rev-vdW-DF2 gives an ordered monolayer of the thiol C10H5F17S (R-SH → RS* + ½ H2, R = 1H,1H,2H,2H-perfluorodecyl) on adsorbate-free Re(0001) surface (areal density 2.54 nm⁻², 1-molecule supercell) (remark: not checked against measurements) a SAM formation energy per molecule vs the unfunctionalized surface and gas-phase precursor (negative if exothermic) of -2.63 eV, a grafting energy per unit area from the vapour onto the ungrafted surface (negative = favourable) of -6.7 eV/nm² and a surface work function prior to functionalisation of 5.28 eV.
DFT-PBEsol gives the band of the bend of OH bonded to two Hf (the highest in wavenumber of 3 such; one mode per cell) at the reacting site after the step O-H* + MoO2Cl2 → O-MoO2Cl* + HCl on hydroxylated m-HfO2(-111) surface (OH coverage: 2.3 nm⁻² terminal, 2.3 nm⁻² bridging) (lateral cell size 1.3 nm²) (remark: not checked against measurements; the product may have lower forms) an integrated IR absorption intensity per cell, polarised along the surface normal of 0.6 km/mol.
optB88-vdW//rev-vdW-DF2 predicts that the reaction Rh(hfac)(CO)2(g) + 3 O3(g) + 9/2 H2(g) → Rh(s) + CF3CHO(g) + CO2(g) + 3 CO(g) + 3 O2(g) + CH4(g) + H2O(g) + 3 HF(g) (hfac: hexafluoroacetylacetonate) (remark: this method missed its lab check, putting depositions too far uphill) has a reaction energy (electronic) of -10.38 eV, a reaction Gibbs energy at 200 °C with all gaseous species at partial pressures of 1 bar of -13.70 eV, a reaction Gibbs energy at 300 °C with all gaseous species at partial pressures of 1 bar of -14.49 eV and a reaction Gibbs energy at 400 °C with all gaseous species at partial pressures of 1 bar of -15.25 eV.
DD-r²SCAN predicts that Ga on Zr's site next to N on O's site in monoclinic ZrO2 (P21/c) (in its lowest form at each charge) (remark: not checked against measurements) has a transition level ε(3+/2+) measured from the VBM of 1.85 eV, a pressure coefficient of ε(+3/+2) − E_V of -16 meV/GPa and a pressure coefficient of the depth of the (+3/+2) charge transition level below the conduction band edge of 18 meV/GPa.
RPBE//rev-vdW-DF2 predicts that the reaction CH3C(CH2)CH2* → tmm* + H* on Al-terminated Ni2Al3(10-11) (tmm: trimethylenemethane) has an E_TS − E_IS, with the adsorbed reactant as initial state of 0.94 eV.
LC-ωPBE-D3(BJ)/SMD//B3LYP-D4 gives the aqueous cleavage of the Si-O bond of Si(CH=CH2)(CH3)2-OSiH3 (a cluster model of a silylated oxide or low-k film) by HF2⁻ (extra explicit waters: 3, etchant: 1 M, mechanism: direct (no adduct), path: alternative to the lowest found) (remark: this method missed its lab check) an activation free energy at 25 °C (largest rise from the reactants or any earlier minimum) of 83.5 kJ mol⁻¹.
DFT-r2SCAN gives dissolved Re in CoSi2 (Fm-3m) (rich limits set by the pure elements or spontaneous vacancies, ignoring other compounds) (remark: not checked against measurements) an equilibrium activation energy for diffusion by the interstitial mechanism, relative to its most stable site (Co-rich limit) of 3.40 eV and an equilibrium activation energy for diffusion by the interstitial mechanism, relative to its most stable site (Si-rich limit) of 2.99 eV.
TASK predicts that interstitial O near the interfaces of SiO2 on 4H-SiC(0001) and (000-1) (0.7 Å into the amorphous SiO2 from interface 1, the Si face, (0001), of 4H-SiC against SiO2, bonded to 1 C + 1 Si at charge +2, bonded to 1 Si at charge -2) (remark: one site in one model; the same calculation in HSE06 missed its lab check) has a +2/0 trap level above the valence band edge of 4H-SiC of 0.17 eV.
B2GP-PLYP-D3(BJ)//ωB97X-D3(BJ) predicts that the gas-phase dissociative ionization e⁻ + Mo(NMe2)2 → Mo(NMe2) + NMe2⁺ (rearranged) + 2 e⁻ (remark: not checked against measurements) has a thermochemical threshold E_th(0 K) of 9.05 eV.
DFT-r2SCAN gives magnesium diffusion via vacancies in titanium monosilicide (TiSi) (Pnma) (substituting for Si, with an Si vacancy partner, cell setting b < c < a) a Bader charge of Mg in the lowest-energy configuration of 1.24 e, a magnetic moment of Mg in the lowest-energy state of 0 μB, a ground-state relaxation volume of 4.2 Å^3, a shortest Mg-Si distance in the lowest-energy state of 2.50 Å and a shortest Mg-Ti distance in the lowest-energy state of 2.66 Å.
DFT-r2SCAN predicts that an In atom (bonded to 6 O; to 5 O without the defect; 3.91 Å from the defect) at an O vacancy (charge +2; the missing O was bonded to 1 In and 2 Ga; nearest metals Ga at 1.8 Å, In at 1.9 Å, Ga at 2.9 Å, Ga at 3.2 Å and In at 3.7 Å) in a-In-Ga-O (cation ratio In:Ga = 1:1) (remark: not checked against measurements; a learned potential made the glass; without the cell's charged background, about 0.2 eV higher per unit of positive charge; with the core hole its sign may differ) has an initial-state indium 1s core-electron binding energy minus its mean value in the film without defects of 0.09 eV and an initial-state indium 1s core-electron binding energy minus that of the same atom without the defect of -0.32 eV.
PBE0-D3(BJ)//ωB97X-D3(BJ) gives the product complex of the gas-phase ligand exchange Cu(P(CH3)3)(acac) + SiH2Cl2 → Cu(P(CH3)3)Cl + SiH2ClOC(CH3)(CHC(CH3)(O)) (singlet; acac: acetylacetonate) (remark: not checked against measurements) a 298 K enthalpy referenced to the isolated reactants of -91.0 kJ mol⁻¹.
DFT-r2SCAN predicts that bismuth incorporated on the selenium sublattice in zinc monoselenide (ZnSe) has a Bader charge on Bi for defect charge state q = +1 of -0.10 e, a Bader charge on Bi for defect charge state q = 0 of -0.33 e and a Bader charge on Bi for defect charge state q = -1 of -0.54 e.
ωB97M-V/C-PCM//B3LYP-D4 gives the aqueous cleavage of the Ge-Si bond of Ge(OH)-Si at a corner of a ten-atom cage cut from silicon and capped with H, as on a (111) face, with Si elsewhere (a cluster model of SiGe) by F⁻ (3 extra explicit H2O, [etchant] = 1 M, associative alternative to the lowest pathway found) (remark: this method missed its lab check; ωB97M-V's barriers for Ge and SiGe are far above those from measured etch rates) an activation free energy at 25 °C (largest rise from the reactants or any earlier minimum) of 142.9 kJ mol⁻¹.
HISS predicts that V_O near the Al2O3/InAs(001) interface (In-terminated InAs) (3.2 Å into the amorphous Al2O3 from interface 2, the lower cation-terminated (001) face of InAs against Al2O3, at a site bonded to 3 Al, Fermi level at the VBM of InAs, against O2 molecules) (remark: one site in one model; a nearby site is lower; a lower state of another sort isn't counted; not checked against measurements) has a ΔE_f, charge state 0 of 6.58 eV.
r²SCAN ΔSCF on r²SCAN+rVV10 geometries gives a C atom (in C8H13Pt; bonded to 3 H and C) of reacted Pt(MeCp)Me3 (split into C8H13Pt (on Ge and Si) and CH3 (on Si)) on bare Si0.5Ge0.5(100) in the p(2×2) buckled-dimer reconstruction (at a coverage of 0.82/nm²) (remark: not checked against measurements; one random arrangement of the alloy; other products may be lower) a core-level C 1s binding-energy shift (relative to C bonded to 3 H and C in gaseous Pt(MeCp)Me3) of -0.52 eV, an initial-state part of the C 1s shift (relative to C bonded to 3 H and C in gaseous Pt(MeCp)Me3) of 1.00 eV and a final-state (screening) part of the C 1s shift (relative to C bonded to 3 H and C in gaseous Pt(MeCp)Me3) of -1.52 eV.